{"formula": "Ir₂TiCaGe", "sg": "I-4m2, No. 119", "xc": "r²SCAN", "lattice parameter a [Å]": 4.051, "unit-cell edge length c [Å]": 11.26, "mass density [g cm⁻³]": 9.796, "⟨d_NN⟩ [Å]": 2.655}